Simulation summary

TASK run on interstitial O near the interface of SiO2 on Si3N4, 5.5 Å into the amorphous SiO2 from interface 1, bonded to 2 Si at charge 0, bonded to 2 Si at charge -2 (remark: one site in one model; the defect moves or rebonds away from this site; not converged with the cell's size; its depth differs with its charge; the same calculation in HSE06 missed its lab check) finished: trap energy ET − EV for the 0/-2 transition, with respect to the a-Si₃N₄ valence band = 1.01 eV